According to r2SCAN+rVV10, the etch step (*O)2GeF2 + HF(g) + H2O(g) → (*O)GeF3 + *OH + H2O(g) (HF breaking the Ge-O back bond, with H2O as the proton's relay; once the site has reacted with 1 HF; Ge in place of the reacting Si atom) on α-cristobalite SiO2(101) with 4.9 single silanols per nm² (1.63 nm² cell) has a length of the new germanium–fluorine bond in the reaction product of 1.70 angstrom and a length of the new oxygen–hydrogen bond in the reaction product of 0.96 angstrom.
At the HSE06 level, the complex formed by a Si-for-Hf substitution and an O vacancy (SiHf–VO) in ordered Hf0.5Zr0.5O2 [Pc] (polar orthorhombic phase, Hf and Zr in alternate (001) planes, charge +1, spin 1/2, on the O site with 2 Hf and 2 Zr at a mean 2.19 Å, about C1 symmetry, nucleus: Zr with 6 O at 2.04 to 2.26 Å, 3.49 Å from the atom with the most spin) (remark: hardly checked against measurements for such a metal; this charge is never the stable one; much of the isotropic part may be the PAW potential's error; the isotropic part is numerically unsure by about 3 MHz; the orbital term is left out, and may be large; the isotropic part lacks core polarization) shows a ⁹¹Zr Fermi contact term A_iso of -54.2 MHz.
According to r²SCAN, an O atom (of a hydroxyl; neighbours Ga at 1.88 Å (which has 4 O), In at 2.21 Å (5 O); H at 0.975 Å; 0.97 Å from the defect) at interstitial H (charge -1; as a hydroxyl; nearest metals Ga at 2.4 Å, Ga at 2.5 Å, Ga at 2.8 Å, In at 2.9 Å and In at 3.2 Å) in amorphous In-Ga-O with In:Ga = 1:2 (remark: such values missed their lab check; a learned potential made the glass; metals trap two of the electrons, and in HSE06 such forms are almost never as stable as charge +1; includes a lasting rearrangement of the glass; the sign means little, as η is near 1) has a ¹⁷O quadrupolar coupling constant C_Q of -6.89 MHz and an electric field gradient asymmetry parameter of 0.97.
At the RPBE//rev-vdW-DF2 level, the surface reaction MoO(OH)I2_ads → MoO2I2_ads + H_ads on single-crystal Mo(111) shows an intrinsic activation energy of the surface step, from the adsorbed reactant of 1.23 eV.
At the r2SCAN-D4//ωB97X-D3(BJ) level, the vapor-phase conversion of IrF6 to Ir(CH3C(O)O)F5 by protonolysis with CH3C(O)OH (byproduct HF) (remark: the same calculation in ωB97M-V missed its lab check on activation energies; strong spin-orbit coupling is left out) shows an enthalpy change from separated reactants to the quartet-path TS at 298 K of 155.0 kJ mol⁻¹.
According to ωB97X-D3(BJ), the gas-phase protolysis PtF6 + (CH3)3CNH2 → Pt((CH3)3CNH)F5 + HF has a transition-state entropy relative to the separated reactants at 298 K and 1 bar for the triplet pathway of -137.2 J/(mol K) and a zero-point energy contribution to the activation enthalpy relative to the separated reactants on the triplet pathway of -6.7 kJ mol⁻¹.
According to PBEsol ΔSCF on r2SCAN+rVV10 geometries, an O atom (in AlClHO; bonded to H and Al; accepting an H bond from O) of the adsorbed product of the step O-AlMeCl* + H2O → O-AlCl(OH)* + CH4 (earlier: AlMe2Cl monomer binds at O-H and loses Me as CH4) on hydroxylated hexagonal La2O3(0001), with 10.0 OH per nm² (coverage 0.83 per nm²) (remark: its lab check passed, but had no case like this; one of several forms of this termination; the surface is metastable, as it has a lower form; the product may have lower forms; a little less sure, as it converged slowly) has an O 1s core ionization energy (relative to the vacuum level of the surface with no adsorbate, calibrated using one experimental peak) of 535.61 eV.
According to r²SCAN, interstitial H in a non-crystalline In-Sn-Zn mixed oxide (In:Sn:Zn = 1:1:1 by moles of metal) (charge state +1, H forms a hydroxyl on an O with two Zn neighbours (1.92, 2.09 Å) and one In (2.32 Å), nearest other O 1.8 Å from H) (remark: a learned potential made the glass; this method's wavenumbers just missed their lab check) has an ω(O-H), harmonic stretch of 3351 1/cm, an oxygen–hydrogen bond length of 0.984 angstrom and a q_Bader(H) of 0.61 e.
According to rev-vdW-DF2//r2SCAN+rVV10, HfCp(NMe2)3 adsorbed on Ge(100)-(2×1), with one OH and one H on each dimer, and every OH on the same side of the row (coverage 0.78 per nm², reacted: HfC11H24N3 (with H from the surface, on O)) (remark: not checked against measurements; other products may be lower) has a reactive adsorption energy E_ads vs. gas-phase adsorbate (more negative = stronger binding) of -2.04 eV.
At the r²SCAN level, the complex formed by an Al-for-Si substitution and a F-for-O substitution (AlSi–FO) in zircon (ZrSiO4) (charge state 0) (remark: such values missed their lab check, which had only other elements) shows an initial-state chemical shift of the zirconium 3d binding energy for one atom 2.7 Å from the centre of the defect, referenced to the perfect lattice of 0.07 eV, an initial-state chemical shift of the zirconium 3d binding energy for one atom 3.0 Å from the centre of the defect, referenced to the perfect lattice of 0.24 eV, an initial-state chemical shift of the zirconium 3d binding energy for one atom 3.5 Å from the centre of the defect, referenced to the perfect lattice of -0.20 eV and an initial-state contribution to the Zr 3d XPS binding-energy shift from the pristine crystal, averaged over 2 atoms 3.9 Å from the defect centre of -0.23 eV.
At the PBE0-D3(BJ)//ωB97X-D3(BJ) level, the reactant complex of the gas-phase reaction Ru(C2H5)Cp(CO)2 + Si(CH3)(OSiH3)3 → Ru(CH3)Cp(CO)2 + Si(OSiH3)3(CH2CH3) (singlet; second reactant: a molecular model of a methyl; surface modeled: a low-k organosilicate) (remark: not checked against measurements) shows an enthalpy minus the summed enthalpies of the isolated reactants, all at 298 K of -26.2 kJ mol⁻¹.
At the HSE06 level, an O atom (bonded to 3 Hf at 2.00 to 2.28 Å; 2.4 Å from the defect's centre; 4.5 Å into the amorphous HfO2 from the interface) at an O vacancy (charge +2; 3.7 Å into the amorphous HfO2 from the interface) in a stack of bilayer of a-HfO2 on top of a-InGaZnO4 (remark: one small model of the interface; includes a wider rearrangement of the stack) shows an IAO atomic charge of oxygen in the electronic ground state of -0.79 e.
According to RPBE//r2SCAN+rVV10, the ligand transfer F* + AlCl(CH3)2 → CH3* + AlFCl(CH3), which hands CH3 to a top Sc atom (originally bonded to 5 F; already with 2 CH3 in place of as many F) on fivefold-coordinated site on ScF3(100) (1.62 nm² slab cell) (remark: not checked against measurements; other bonds change too; the product has a lower form) has an energy of reaction between the separated reactants and the separated products of 1.81 eV and a product desorption energy of 0.90 eV.
According to r²SCAN, an In atom (bonded to 5 O at 2.03 to 2.47 Å) in amorphous In-Ga-Zn oxide (In:Ga:Zn = 1:3:2) (defect-free, quenched sample 6) (remark: such values missed their lab check, which had only other elements; a learned potential made the glass) has a ¹¹⁵In C_Q of -380 MHz and an electric field gradient asymmetry parameter of 0.54.
According to r²SCAN, an added boron atom in amorphous TaN (not ZPE-corrected, mean across cells) (remark: not checked against measurements; the glass itself settled at a site, which makes this unsure; a most stable site has a host atom moved to another place, and a lower one may have been missed; for H in metallic glasses such barriers are mostly above the measured ones; a learned potential made the glass) has an activation energy of the diffusion coefficient of 3.38 eV.
At the r2SCAN+rVV10 level, the band of the antisymmetric Hf-O stretch of OH bonded to two Hf (the higher in wavenumber of 2 such; one mode per cell) at the reacting site after the step O-HfCl3* + H2O → O-HfCl2(OH)* + HCl (earlier: HfCl4 binds at O-H and loses Cl as HCl) on amorphous HfO2 with 6.7 OH per nm² (1.2 nm² cell) (remark: one small patch, and a learned potential made the glass; the product may have lower forms; less sure, as it couples to atoms that were held) shows a contrib. of named motion to band of 78 %.
According to ωB97M-V/SMD//B3LYP-D4 with no outer waters, ligand exchange between [Hf(C2H3O2)(OH)5]²⁻ and C2H4O2 in water (yielding [Hf(C2H3O2)2(OH)4]²⁻ + H2O) (ligand, in any protonation state: acetate) (remark: not checked against measurements, and ωB97M-V/SMD's mean absolute error on binding constants is 9.3 log units) has a log_10 K (25 °C) of 5.3 and a ΔG°_rxn(25 °C) of -30.2 kJ mol⁻¹.
According to r2SCAN+rVV10 with PBEsol's Born charges and ε∞, a rock-salt CaO supercell with 1 of its 16 Ca atoms replaced by Mg (stress-free, space group Im-3m, pseudocubic axes a ≤ b ≤ c, single domain at 0 K and fixed strain) (remark: this method missed its lab check) has a ⟨ε_s⟩ of 15.9, an ε_s along a of 15.9, a static κ along the b axis of 15.9 and a static dielectric constant along c of 15.9.
According to GGA-PBEsol, an isolated Ni adatom on the 4H SiC(0001) surface in which each top Si atom carries a single H (remark: the same calculation in r2SCAN+rVV10 missed its lab check on barriers) has an activation energy for adatom hopping along the easiest direction of 0.633 eV.
At the PBEsol on r2SCAN geometries level, Rh dissolved in hafnium carbide [Fm-3m] (element-rich limits at μ_i = μ_i(pure element) or where a vacancy formation energy reaches zero, other compounds neglected) (remark: the same calculation in r2SCAN missed its lab check) shows an activation energy for C-vacancy-mediated diffusion at equilibrium under Hf-rich conditions, referenced to the most stable site of 2.77 eV and an equilibrium activation energy for diffusion by the C vacancy mechanism, relative to its most stable site (C-rich limit) of 6.42 eV.
At the HSE06 level, an Ir-for-Li substitution (IrLi) in trigonal lithium niobate (remark: a further charge may be stable; the carriers may be the host's own; a charge may not be stable) shows a most positive thermodynamically stable charge state of 6 e.
According to LAK on r2SCAN geometries, an O atom (bonded to 3 Ga; to 3 Ga and 1 Zn without the defect; 3.39 Å from the defect) at interstitial H (charge +1; as a hydroxyl; nearest metals Ga at 2.4 Å, Ga at 2.4 Å, Ga at 2.6 Å, Ga at 2.9 Å and Ga at 2.9 Å) in amorphous Ga-Zn-O with Ga:Zn = 2:1 (remark: such values missed their lab check; a learned potential made the glass; includes a lasting rearrangement of the glass) has a ¹⁷O quadrupolar coupling constant C_Q of 4.45 MHz.
According to HSE06, interstitial H in the near-interface region of the Al2SiO5/GaN(0001) system (interface 2: amorphous Al2SiO5 on the (000-1) N-terminated face of GaN, site 2.8 Å into the Al2SiO5, bonded to 1 O at q = +1, to 1 Al at q = -1) (remark: one site in one model; a metastable level; this method missed its lab check; includes rebonding) has a configuration coordinate displacement ΔQ for the 0/-1 transition of 7.0 amu^½ Å.
According to transition-state theory on r2SCAN+rVV10, the reaction NH3(g) + C2H5* → NH2* + C2H6(g) (exchange with a surface group; the molecule's H atom bonds to the surface group's C atom, and the rest of the molecule stays on the surface) at a surface Al atom on otherwise bare AlN(11-20) surface (with H bonded to a neighboring N, cell area 1.07 nm²) (remark: not checked against measurements) has a log10 of the gas-surface reaction rate per available site (s⁻¹) at a reactant partial pressure of 1 Torr and 1100 °C of 4.3, a log10 of the gas-surface reaction rate per available site (s⁻¹) at a reactant partial pressure of 1 Torr and 1350 °C of 4.2, a log10 of the gas-surface reaction rate per available site (s⁻¹) at a reactant partial pressure of 1 Torr and 1600 °C of 4.1, a log10 surface reaction rate constant (s⁻¹, from the adsorbed state, 1100 °C) of 8.8, a log10 surface reaction rate constant (s⁻¹, from the adsorbed state, 1350 °C) of 9.5 and a log10 surface reaction rate constant (s⁻¹, from the adsorbed state, 1600 °C) of 10.0.